Calculated properties

Task: estimate the DD-RSH-CAM result for interstitial B in 1T-HfS2 (P-3m1) (remark: the guest may have taken a host atom's site).
Answer: distance from the B atom to its nearest neighbour, S (charge +3) 1.84 Å